Calculated properties

formula, space group, theory, minimum optical phonon frequency ω_min at the Γ point (imaginary modes negative) [1/cm]
GaBP2, "P-4m2, No. 115", PET-OMAD-S (machine-learned potential), 158.1